First-principles data

aqueous cleavage of the Si-Si bond of SiH3-SiH3 (a cluster model of silicon) by water (helped by NH3), 3 additional explicit H₂O, etchant at 1 mol L⁻¹, associative reaction path by r²SCAN-D4/SMD//B3LYP-D4 (remark: this method missed its lab check) → reactant-complex free energy at 25 °C, referenced to the free reactants 28.9 kJ/mol, G(TS1) − G(separated reactants) for Si–O bond formation with H transfer at 25 °C 68.7 kJ/mol, ΔG(INT1, adduct) at 25 °C relative to separated reactants 64.1 kJ/mol, ΔG(TS2, Si–Si cleavage) vs. separated reactants at 25 °C 83.0 kJ/mol, relative Gibbs energy ΔG of INT2 (bond cleaved, incoming group bound to the central atom, 25 °C, separated reactants as zero) 59.0 kJ/mol, TS3 free energy referenced to the free reactants (H transfer, 25 °C) 52.5 kJ/mol
free pair of neutral carbon and neon atoms, lowest-energy electronic state found by scalar-relativistic r²SCAN → HOMO level at 2.2 Å separation -6.37 eV, HOMO level at 2.4 Å separation -6.46 eV
short-circuited WN/wz-Al<sub>0.67</sub>Sc<sub>0.33</sub>N/WN heterostructure (W-terminated electrodes, all layers (0001)-oriented), WN of NiAs structure type constrained to the film's in-plane cell, ordered alloy 8 cationic layers thick with minority cations along zigzag chains, one domain, sharp interfaces by spin-polarized r²SCAN+rVV10 on geometries relaxed without spin (remark: the same calculation in r2SCAN+rVV10 missed its lab check; includes any change in the interface's bonding) → change in electron Schottky barrier height on polarization reversal (P away from minus toward the electrode) -0.95 eV
dried a-SiO<sub>2</sub> with strained, exposed Si sites and 1.4 free OH/nm², reaction HfCp(NMe2)3 → Hf(C5H5)(NMe2)2* + NMe2* (opening one of the surface's Si-O bonds; HfCp(NMe2)3 = (cyclopentadienyl)tris(dimethylamido)hafnium), 1.45 nm² periodic slab, gas held at 10 Pa by transition-state theory on rev-vdW-DF2//r²SCAN+rVV10 (remark: this method missed its lab check on sticking probabilities; a lower path may exist; an unconfirmed saddle; one patch of a glass that a learned potential made; the adsorbed molecule has a nearly broken bond; the slab has a lower form; with estimated vibrations) → log10(net TOF / s⁻¹) at 150 °C, without competing reactions 2.3, log10(net TOF / s⁻¹) at 250 °C, without competing reactions 4.0, log10(net TOF / s⁻¹) at 350 °C, without competing reactions 4.0, log10(net TOF / s⁻¹) at 450 °C, without competing reactions 4.0
O-loss channel forming SI<sub>2</sub>⁻ in DEA to gaseous SOI<sub>2</sub> by B2GP-PLYP-D3(BJ)//ωB97X-D3(BJ) (remark: not checked against measurements) → reaction threshold energy from thermochemistry at 0 K 1.63 eV
monoclinic HfO<sub>2</sub> in P2<sub>1</sub>/c, complex formed by an oxygen vacancy defect and a nitrogen-on-oxygen substitution, charge state -1, at the O site coordinated by 4 Hf at 2.14–2.25 Å by r2SCAN meta-GGA (remark: such values missed their lab check) → initial-state O 1s core-level binding energy shift relative to the pristine crystal for an atom 3.3 Å from the defect center -0.28 eV, initial-state O 1s core-level binding energy shift relative to the pristine crystal for an atom 3.9 Å from the defect center -0.12 eV, initial-state O 1s core-level binding energy shift relative to the pristine crystal for an atom 4.0 Å from the defect center -0.23 eV, initial-state O 1s core-level binding energy shift relative to the pristine crystal for an atom 5.3 Å from the defect center -0.31 eV
F-43m GaAs host with sulfur incorporated at 3.12% of the arsenic lattice positions (6.9×10²⁰ cm⁻³), periodically doped with neutral impurities, r2SCAN cell parameters from before doping, excluding SOC by LAK on r²SCAN geometries (remark: the same calculation in HSE06 missed its lab check; the sampled k-points may miss some valleys) → optical gap widening in a charged cell of the undoped host with as many extra electrons and a uniform positive background 0.636 eV, electron effective mass from the plasma frequency (undoped host in jellium, same n) 0.211 mₑ, unscreened ħω_p (undoped host, same electron count, jellium background) 2.12 eV
Cu in Fm-3m, three-layer twin on (111), for the two interfaces together by LDA on r²SCAN geometries (remark: not checked against measurements) → planar fault energy 47.0 mJ/m²
MgO, copper-on-magnesium substitution, at the chemical-potential limit giving the lowest formation energy, Δμ(Cu) = -0.47 eV, Δμ(Mg) = -4.85 eV (elemental references) by r²SCAN with HSE06 band edges (remark: the defect may not keep this charge in a larger cell; an unsure finite-size correction; not checked against measurements) → defect formation energy of the +3 charge state for E<sub>F</sub> at the valence band edge -1.03 eV
initially bare RuAl(110), after adsorbing 4.0 I per nm², reaction 1/2 I2(g) → I(surface), 1.00 nm² cell by RPBE//r²SCAN+rVV10 (remark: r2SCAN+rVV10 missed its lab check; r2SCAN+rVV10's magnetism here may be an artefact) → integral reaction energy at this coverage, averaged from zero coverage -1.63 eV, average reaction energy from 1.0 per nm² to this coverage -1.62 eV
gaseous YFCl2, name: dichlorofluoroyttrium by ωB97M-V//ωB97X-D3(BJ) (remark: not checked against measurements) → vertical IE 11.61 eV, adiabatic IE 10.51 eV, vertical electron affinity 1.11 eV, adiabatic electron affinity EA_ad 1.26 eV, E(neutral) − E(anion) at the anion's equilibrium geometry 1.46 eV
Br-substituted hydroxylated β-Ga<sub>2</sub>O<sub>3</sub>(010) (2.9 OH/nm² replaced, out of 5.8 terminal and 5.8 bridging OH/nm²), reaction OH(surface) + HBr(g) → Br(surface) + H2O(g), lateral cell area of 1.37 nm² by RPBE//r²SCAN+rVV10 (remark: not checked against measurements) → integral reaction energy at this coverage, averaged from zero coverage -0.58 eV, average reaction energy from 0.7 per nm² to this coverage -0.57 eV
gas-phase dissociation TaMeCl4 → TaCl4 + CH3 by r²SCAN-D4//ωB97X-D3(BJ) (remark: not checked against measurements) → bond dissociation energy D_0 2.26 eV
4H-SiC in P6<sub>3</sub>mc, nickel at an interstitial site by DD-RSH-CAM (remark: a lower state may be missing; this method missed its lab check on levels) → zero-phonon line (ZPL) for electron capture at q = +1 1.67 eV, Franck–Condon relaxation energy on electron trapping by the +1 charge state 0.40 eV, average phonon energy ⟨ħω⟩ for electron trapping at a defect of charge +1 85 meV, S (Huang–Rhys, lower bound) for e⁻ capture at q = +1 4.7, classical barrier height E<sub>b</sub> for radiationless electron capture at defect charge +1 1.01 eV, E<sub>em</sub> (radiative e⁻ capture, initial charge +1) 1.27 eV
decomposition CH<sub>3</sub>CHCH<sub>2</sub>* → CH<sub>2</sub>CHCH<sub>2</sub>* + H* over Ni-terminated δ-Ni<sub>2</sub>Si(100), indexed with b < a < c by rev-vdW-DF2 (remark: not checked against measurements) → ΔE<sub>rxn</sub> (species adsorbed separately) 0.22 eV
O<sub>2</sub>* on PhEt-covered Ru(0001) (1.3 PhEt nm⁻²), 1.59 nm² cell, PhEt: ethylbenzene by rev-vdW-DF2 (remark: this method missed its lab check on clean surfaces; an adsorbed state may be short-lived) → adsorption energy E<sub>ads</sub> (negative = bound) -2.23 eV
free pair of neutral antimony and platinum atoms, collision: head-on, energy: CM frame, electronic state: lowest found by scalar-relativistic CCSD(T) (remark: not checked against measurements) → r<sub>min</sub>(E = 300 eV) 1.017 angstrom
SiCl<sub>3</sub>CH<sub>3</sub>(a) → SiCl<sub>2</sub>CH<sub>3</sub>(a) + Cl(a) on the Si-terminated (112) face of the tetragonal polymorph of MoSi<sub>2</sub> by RPBE//rev-vdW-DF2 (remark: the reactant is unbound in this method, so this means little) → intrinsic activation energy of the surface step, from the adsorbed reactant 1.00 eV
one He atom on free-standing pristine monolayer 1T-HfS2 by RPBE-D3(0) on r²SCAN+rVV10 geometries (remark: r2SCAN+rVV10 missed its lab check on the few such cases measured; bonds of the sheet break open; partly strain, at r2SCAN+rVV10's lattice constant) → potential energy at the permeation saddle point relative to infinite gas–sheet separation 3.42 eV, permeation barrier from the physisorbed state 3.45 eV
Ta(NMe2)5 adsorbed on Ge(100)-(2×1), with one Cl on each dimer atom, adsorbed as the whole molecule, 0.78 per square nanometre by r²SCAN+rVV10 (remark: the gap nearly closes, so it's sensitive to the cell and method) → smallest interatomic distance between non-bonded adsorbate Ta and surface Cl atoms 3.98 angstrom, largest change in Ta-N bond length on adsorption 0.013 angstrom
tetragonal PbTiO<sub>3</sub> in P4mm, ruthenium at an interstitial site by HSE06 hybrid DFT (remark: a lower state may be missing; a further charge may be stable; this method missed its lab check) → most positive stable charge state 4 e, q<sub>min</sub> (lowest stable charge state) 0.00 e
a-InGaO (In:Ga = 1:2), H atom (neighbours Ga at 1.72 Å (which has 4 O), Ga at 1.82 Å (4 O); nearest O at 2.31 and 2.41 Å) at an O vacancy holding one H (charge +1; as H on metal; the missing O was bonded to 4 Ga; nearest metals Ga at 1.8 Å, Ga at 2.0 Å, Ga at 2.2 Å, Ga at 2.2 Å and Ga at 3.3 Å) by HSE06 on r²SCAN geometries (remark: such values missed their lab check, which had only other elements; a learned potential made the glass) → C_Q (e²qQ/h) of ²H -0.041 MHz, quadrupolar asymmetry parameter η<sub>Q</sub> 0.60
gas-phase dissociative ionization e⁻ + HfCl2(NMe2) → HfCl(NMe2) + Cl⁺ + 2 e⁻ by ωB97M-V//ωB97X-D3(BJ) (remark: not checked against measurements; the spin-orbit correction may lower a closed shell slightly too much) → reaction threshold energy from thermochemistry at 0 K 18.15 eV
a-InGaZnO (In:Ga:Zn = 1:4:1), Ga atom (with a share of the trapped electrons; neighbours O at 1.86, 1.91 and 1.97 Å; nearest metal Ga at 2.44 Å; 1.61 Å from the defect) at an O vacancy holding one H (charge -1; as H on metal; the missing O was bonded to 3 Ga; nearest metals Ga at 1.5 Å, Ga at 1.6 Å, Ga at 2.1 Å, Ga at 2.7 Å and Ga at 3.4 Å) by HSE06 on r²SCAN geometries (remark: such values missed their lab check; a learned potential made the glass; metals trap two of the electrons, and in HSE06 such forms are almost never as stable as charge +1) → ⁷¹Ga quadrupolar coupling constant C_Q -28.6 MHz, quadrupolar asymmetry parameter η<sub>Q</sub> 0.76
the aqueous cleavage of the Ge-O bond of GeH(GeH3)2-OH (a cluster model of germanium) by H3PO4, 3 further explicit waters, etchant at 1 mol/L, an alternative to the lowest path found, direct path with no adduct by ωB97M-V/C-PCM//B3LYP-D4 (remark: this method missed its lab check; rough, as a constrained structure stands in for a saddle) → Gibbs free energy barrier at 25 °C (largest rise from the reactants or any preceding minimum) 74.9 kJ/mol
water interstitial (H2O or 2 OH) in amorphous In-Ga-Zn oxide of atomic ratio In:Ga:Zn = 2:1:2, at a site beside a void where it rests at charge 0 as two hydroxyls, with O bonded to In at 2.10 Å, In at 2.12 Å, and O bonded to Zn at 2.06 Å, Zn at 2.16 Å, In at 2.32 Å, Fermi level at the conduction band minimum, against water vapour by HISS (remark: a learned potential made the glass; not checked against measurements, and a related check on crystals missed; without dispersion; one site in one model; includes a lasting rearrangement of the glass) → E<sub>form</sub>, charge state 0 -1.50 eV
a-InZnO (In:Zn = 1:3), In atom (bonded to 6 O; 2.64 Å from the defect) at interstitial H (charge -1; as H on metal; nearest metals Zn at 1.7 Å, Zn at 1.7 Å, In at 2.6 Å, Zn at 2.8 Å and Zn at 3.0 Å) by r2SCAN meta-GGA (remark: such values missed their lab check, which had only other elements; a learned potential made the glass; usually not the lowest form at this charge; includes a lasting rearrangement of the glass; the sign means little, as η is near 1) → ¹¹⁵In NMR quadrupolar coupling parameter C_Q -198 MHz, quadrupolar asymmetry parameter η<sub>Q</sub> 0.91
hexagonal CdS, copper at an interstitial site by DD-RSH-CAM (remark: a lower state may be missing; this method missed its lab check on levels) → PL FWHM (300 K, electron capture, initial charge +2) 0.38 eV
C54 TiSi2(001) with 7.6 N atoms per nm², deposited at random and annealed, mean of 2 samples, 157 Å² surface cell, with a the shortest axis and c the longest by r²SCAN + Boltzmann transport (remark: this method missed its lab check on pure metals; the bare face reconstructs in this cell) → degree of diffuse electron scattering, 1 - p (0 when purely specular) 0.806, excess resistivity × film thickness per surface, thick-film limit, mean over current directions 13.24 μΩ cm nm, (ρ − ρ<sub>bulk</sub>)·d per surface of a thick film, current parallel to [100] 14.45 μΩ cm nm, (ρ − ρ<sub>bulk</sub>)·d per surface of a thick film, current parallel to [010] 12.02 μΩ cm nm
AgAuZn2 in Fm-3m by r²SCAN + SOC (remark: not checked against measurements) → G/A (ballistic) across (001) 0.864 ×10¹⁵ S/m², G/A (ballistic) across (110) 0.851 ×10¹⁵ S/m², G/A (ballistic) across (111) 0.880 ×10¹⁵ S/m², mean ballistic G/A, averaged over all planes 0.864 ×10¹⁵ S/m²
a-InGaZnO (In:Ga:Zn = 3:1:1), O atom (bonded to 1 In, 1 Ga and 1 Zn; 2.17 Å from the defect) at interstitial H (charge +1; as a hydroxyl; nearest metals In at 2.6 Å, Zn at 2.7 Å, In at 2.7 Å, Ga at 2.7 Å and In at 2.8 Å) by HSE06 on r²SCAN geometries (remark: such values missed their lab check; a learned potential made the glass) → oxygen-17 quadrupolar coupling C_Q 3.43 MHz
180° polarization domain wall on the (010) plane of orthorhombic Hf<sub>0.875</sub>Zr<sub>0.125</sub>O<sub>2</sub> (space group No. 29, Pca2_1), tetragonal pattern flipped at the wall, polar layers unshifted, local structure as in the Pbca phase, one random solid-solution snapshot, N = 168 sites by HSE06 on r²SCAN+rVV10 geometries (remark: not checked against measurements) → γ<sub>DW</sub> -16 mJ/m², mean barrier for the wall to move one step, held flat (with oxygen crossing the cation plane) 282 mJ/m²